Q: What does PBE+D3(BJ) give for a sheet of ordered InSe0.5S0.5 (space group R3m, no. 160) (3 layers) (remark: doubtful)?
A: The VBM depth below vacuum is 5.93 eV.

Q: What does r2SCAN meta-GGA give for the AgCuCl2(11-20) surface (space group P3m1, no. 156) (7.9 Å film)?
A: The VBM depth below vacuum is 5.57 eV.

Q: What does HSE06@PBE give for the chalcopyrite silver gallium sulfide(110) surface (10.0 Å film)?
A: The VBM depth below vacuum is 6.77 eV.

Q: What does DFT (PBE) give for the ordered AlP0.25As0.5Sb0.25(11-20) surface (space group P3m1, no. 156) (6.1 Å film)?
A: The VBM depth below vacuum is 5.16 eV.

Task: estimate the DFT-LDA result for the (11-20) surface of CsICl2 (cesium dichloroiodide) (space group R-3m, no. 166) (15.0 Å film).
Answer: VBM depth below vacuum 5.83 eV

Task: estimate the DFT (PBE) result for the ordered Mg0.25Cd0.75Se0.5Te0.5(11-20) surface (space group P3m1, no. 156) (6.8 Å film).
Answer: VBM depth below vacuum 5.60 eV

Q: What does DFT (PBE) give for the ordered Ga0.6Al0.4As(100) surface (space group Imm2, no. 44) (4.1 Å film)?
A: The VBM depth below vacuum is 5.40 eV.

Task: estimate the DFT (PBE) result for the (111) surface of Cs2GeCl6 (cesium hexachlorogermanate) (space group Fm-3m, no. 225) (11.4 Å film).
Answer: VBM depth below vacuum 6.50 eV